According to r²SCAN, W2GeSi3 (space group Pm) has a shortest center-to-vertex distance in the Si coordination polyhedron of 2.565 angstrom and a maximum first-shell Si–neighbour separation r_max of 2.700 angstrom.
According to r²SCAN, monoclinic CoPt₂RuSi₄ (space group Pm, monoclinic) has a shortest center-to-vertex distance in the Si coordination polyhedron of 2.291 angstrom and a maximum first-shell Si–neighbour separation r_max of 2.872 angstrom.
According to GGA-PBE, Ti2ZrMoSi4 (space group Pm) has a shortest center-to-vertex distance in the Si coordination polyhedron of 2.400 angstrom and a maximum first-shell Si–neighbour separation r_max of 2.851 angstrom.
At the GGA-PBE level, GeSi2O6 (space group C2) shows a shortest center-to-vertex distance in the Si coordination polyhedron of 1.638 angstrom and a maximum first-shell Si–neighbour separation r_max of 1.647 angstrom.